First-principles data

Task: estimate the r²SCAN+rVV10 result for the etch step COF2(g) → COF (on 2 Si) + F (on 1 Si) (COF2 breaking its C-F bond) on clean Si(100) surface in the p(2×2) buckled-dimer reconstruction (1.18 nm² surface cell) (remark: not checked against measurements).
Answer: adsorption energy before reaction (negative if bound) -1.61 eV and reaction energy (from the separated reactants to the product) -3.12 eV

Task: estimate the rev-vdW-DF2//r²SCAN+rVV10 result for the reaction N-H* + AlMe2Cl → N-AlMeCl* + CH4 (first ligand exchange) on β-Si3N4(0001) terminated with 6.0 NH2 and 6.0 NH groups per nm² (1.50 nm² surface cell) (remark: not checked against measurements).
Answer: adsorption energy before reaction (negative if bound) -1.60 eV, reaction energy (from the separated reactants to the separated products) -1.31 eV, reaction energy (from the separated reactants to the separated products, at the best site found) -1.98 eV, reaction energy (from the separated reactants to the adsorbed products, before desorption) -1.44 eV and desorption energy of the gaseous product 0.13 eV

Task: estimate the rev-vdW-DF2//r²SCAN+rVV10 result for the etch step (*O)3SiF + CH3F(g) → (*O)2SiF2 + *OCH3 (CH3F breaking the Si-O back bond) on hydroxylated (101) face of α-cristobalite (SiO2) bearing 4.9 Q³ silanols per nm² (1.63 nm² surface cell) (remark: not checked against measurements).
Answer: adsorption energy before reaction (negative if bound) -0.42 eV and reaction energy (from the separated reactants to the product) 0.30 eV

Task: estimate the HSE06-D3(BJ)//r²SCAN+rVV10 result for the reaction Si-H* + HfCl4 → Si-HfCl3* + HCl (ligand exchange on a hydrogen-ended surface) on Si0.5Ge0.5(100)(2×1)-H with all dimer atoms singly H-terminated (1.22 nm² surface cell) (remark: not checked against measurements; one random arrangement of the alloy).
Answer: adsorption energy before reaction (negative if bound) -0.69 eV, reaction energy (from the separated reactants to the separated products) 1.09 eV, reaction energy (from the separated reactants to the adsorbed products, before desorption) 0.68 eV and desorption energy of the gaseous product 0.41 eV

Q: What does HSE06-D3(BJ)//r²SCAN+rVV10 with a ωB97M-V cluster correction give for the reaction Ga(CH3)3(g) → Ga(CH3)2* + CH3* (dissociative adsorption) at two bonded surface atoms (bare Ge and bare Ge) on otherwise H-covered Ge(110) (1.36 nm² cell) (remark: not checked against measurements)?
A: The adsorption energy before reaction (negative if bound) is -0.66 eV and the reaction energy (from the separated reactants to the product) is -2.21 eV.

Task: estimate the RPBE//r²SCAN+rVV10 result for the etch step *Hf + *OH + HBr(g) → *Hf-Br + H2O(g) (HBr turning OH into H2O; once the site has reacted with 1 HBr) on clean amorphous HfO2 surface (1.19 nm² surface cell) (remark: not checked against measurements; one patch of a glass that a learned potential made).
Answer: adsorption energy before reaction (negative if bound) -0.08 eV, reaction energy (from the separated reactants to the separated products) 1.31 eV, reaction energy (from the separated reactants to the separated products, at the best site found) 0.64 eV and reaction energy (from the separated reactants to the adsorbed products, before desorption) 1.04 eV

Q: What does HSE06-D3(BJ)//r²SCAN+rVV10 give for the reaction SiH3Cl(g) → SiH3* + Cl* (dissociative adsorption) at two neighbouring top atoms (bare Si and bare Si) on otherwise H-covered 4H-SiC(0001) (0.98 nm² cell) (remark: not checked against measurements; its electronic state is in doubt)?
A: The adsorption energy before reaction (negative if bound) is -0.40 eV and the reaction energy (from the separated reactants to the product) is -3.60 eV.

Q: What does ωB97M-V//r²SCAN+rVV10 give for the reaction O-H* + SiPh(OMe)3 → O-SiPh(OMe)2* + MeOH (first ligand exchange) on (0001)-oriented α-Al2O3 with a hydroxylated surface, 15.3 bridge-bonded OH per nm² (1.37 nm² surface cell) (remark: not checked against measurements)?
A: The adsorption energy before reaction (negative if bound) is -1.23 eV, the reaction energy (from the separated reactants to the separated products) is -0.62 eV, the reaction energy (from the separated reactants to the separated products, at the best site found) is -0.86 eV, the reaction energy (from the separated reactants to the adsorbed products, before desorption) is -1.38 eV and the desorption energy of the gaseous product is 0.75 eV.

Task: estimate the RPBE//r²SCAN+rVV10 result for the ligand transfer F* + HCl → Cl* + HF, which hands Cl to a top Zr atom (originally bonded to 5 F and 3 O) on fluorinated (-111) facet of m-ZrO2 carrying 18.0 F per square nanometre (1.33 nm² surface cell) (remark: not checked against measurements; the starting site has a lower form; the surface is metastable, as it has a lower form).
Answer: adsorption energy before reaction (negative if bound) 0.27 eV

Q: What does HSE06-D3(BJ)//r²SCAN+rVV10 give for the reaction SiH3CH3(g) → SiH2CH3* + H* (dissociative adsorption) at the two atoms of one dimer (bare Si and bare Si) on adsorbate-free Si0.75Ge0.25(001)-(2×1) with its in-plane lattice constrained to that of Si (−1.0%) (2.36 nm² surface cell) (remark: not checked against measurements; one random arrangement of the alloy)?
A: The adsorption energy before reaction (negative if bound) is -0.79 eV and the reaction energy (from the separated reactants to the product) is -2.36 eV.

Task: estimate the rev-vdW-DF2//r²SCAN+rVV10 result for the reaction AsH3(g) → AsH2* + H* (dissociative adsorption; AsH2 goes to the Ga atom and H to the P atom) at two bonded surface atoms (bare Ga and bare P) on clean (110) surface of GaP (1.25 nm² supercell) (remark: not checked against measurements).
Answer: adsorption energy before reaction (negative if bound) -0.59 eV and reaction energy (from the separated reactants to the product) -0.90 eV